| Formula | Case | Functional | Remark | Log10 of the uptake rate on oxidised Ru over that on SiO2 (150 °C) |
|---|---|---|---|---|
| disordered RuO2 on Ru(0001) with 3.8 OH nm⁻², a model of ruthenium's native oxide, versus a-SiO2 with 4.1 OH nm⁻² | initial uptake of dicarbonyl(cyclopentadienyl)(ethyl)ruthenium with no inhibitor, precursor pressure of 10 Pa | transition-state theory on optB88-vdW//r²SCAN+rVV10 (no better than guessing on published processes) | r2SCAN+rVV10 missed its lab check on sticking probabilities; first steps on ideal surfaces, not a film's selectivity; one patch of a glass that a learned potential made; the slab has a lower form; this approach missed its lab check on selectivity; uptake on SiO2 is rough | 2.7 |